Formula	Space group	System	Method	Remark	Result	experimental value
Co2Pt2Cu(010) surface	Imm2	slab thickness = 7.2 Å	HISS	-	total magnetic moment per atom 1.0 μ_B/atom	-
CsAgTeS3	P2_1/c	-	AM05	-	calculated largest spacing between adjacent energy levels near the Fermi level 1.899 eV; calculated energy gap between occupied and unoccupied states 1.899 eV	CsAgTeS3 (β-KAgTeS3 type): band gap 2.4 eV
MnCo2Sn	Fm-3m	Ge substituting for Co, 1 in 16	DFT-r2SCAN	-	density of states within about 0.4 eV of the Fermi energy 0.367 states/eV per atom; spin polarization P close to the Fermi level 15.40 %; net spin magnetisation per cell 45.1 μ_B; maximum site-projected spin moment 3.598 μ_B	-
RbKZnGe	Amm2	-	DFT-HSE06	-	calculated largest spacing between adjacent energy levels near the Fermi level 0.765 eV; calculated energy gap between occupied and unoccupied states 0.765 eV	-
RbH3O2	Cc	P_O center (3-fold site), 1/12 substitution	DFT-PBEsol	-	net spin magnetisation per cell 1 μ_B; maximum site-projected spin moment 0.295 μ_B	-
Zn2STe	R3m	-	PET-OMat-S (machine-learned potential)	-	cell volume per atom 25 A^3/atom	-
Ba2GaBi5	I4mm	-	mBEEF	-	density of states within about 0.4 eV of the Fermi energy 0.496 states/eV per atom	-
HfZrTiPd4As4	Pm	Y_Zr center, 1/4 substitution	r²SCAN+D3(BJ)	doubtful: it includes the strain energy of another functional's geometry	substitution energy -0.3 eV	-
Mg2V2O7	C2/m	(110) surface, 5.0 Å film	DFT-HSE06	-	calculated minimum direct band gap 4.555 eV	-
HfNb2Si2	P4/mbm	-	r²SCAN+SOC	-	density of states within about 0.2 eV of the Fermi energy 0.198 states/eV per atom	-
Cr2C	R-3m	-	WC	-	density of states within about 0.2 eV of the Fermi energy 0.822 states/eV per atom; average Fermi velocity 3.248 10⁵ m/s	-
In6P2As3Sb	P1	neutral Sb_As center (site 2 of 3), vs. pure elements, 24 atoms/cell	PET-OMat-S+D3(BJ) (machine-learned potential)	-	E_f 0.4 eV	-
TaZn3	P6_3/mmc	Nb_Ta center (site 2 of 2), 1/12 substitution	WC	doubtful: it includes the strain energy of another functional's geometry	substitution energy -0.4 eV	-
Rh2Pt	I4/mmm	neutral Pt-on-Rh antisite, 27-atom cell, Pt-rich	SevenNet-l3i5 (machine-learned potential)	-	E_f -0.1 eV	-
TiFe2Al	Fm-3m	(110) surface, 4.1 Å film	MACE-MPA-0 (machine-learned potential)	-	surface formation energy 2.2 J/m²	-
NiCu2Si	I-4m2	-	MACE-MPA-0 (machine-learned potential)	-	isotropic shear modulus μ (Hill approximation) 59.57 GPa; Young's modulus E in the Hill approximation 160.2 GPa; elastic constant C11 217.3 GPa; elastic constant C12 140.9 GPa; elastic constant C13 152.1 GPa; elastic constant C33 218.6 GPa	-
Cs2Sn2O3	R-3m	Ba substituting for Cs (site 2 of 2), 25% Ba	DFT-r2SCAN	-	unit cell dimension a 6.129 Å; c-axis lattice parameter 15.73 Å; avg. dopant–NN distance (6 neighbors) 3.065 Å; relative change in volume per atom -7.201 %	-
Hf5CN4(100) surface	C2/m	slab thickness = 13.9 Å	MACE-MPA-0 (machine-learned potential)	-	surface formation energy 2.5 J/m²	-
Ag2AlBS4	C2	-	DFT-PBEsol	doubtful: it relaxed to a cell whose proportions differ from the given one's by over 8%	hole effective mass mh* harmonically averaged over directions 0.838 m_e	-
RbLiO(010) surface	Pnma	slab thickness = 8.7 Å	DFT (LDA)	-	IP 3.0 eV	-
Hf6VBi2	P31m	P substituting for Bi, 1 in 6	DFT-r2SCAN	-	substitution energy -1.8 eV	-
Cr4SnS8(001) surface	F-43m	slab thickness = 10.0 Å	DFT (LDA)	-	density of states within about 0.2 eV of the Fermi energy 0.296 states/eV per atom; spin polarization P close to the Fermi level 77.55 %; maximum site-projected spin moment 2.866 μ_B	-
Hf4SiP	P4/mcc	V substituting for Hf, 1 in 16	DFT-r2SCAN	-	unit cell dimension a 6.394 Å; c-axis lattice parameter 5.210 Å; avg. dopant–NN distance (15 neighbors) 3.093 Å; relative change in volume per atom -1.695 %	-
Mg2Ga	P-62m	(10-10) surface, 9.4 Å film	vdW-DF2	-	density of states within about 0.2 eV of the Fermi energy 0.331 states/eV per atom	-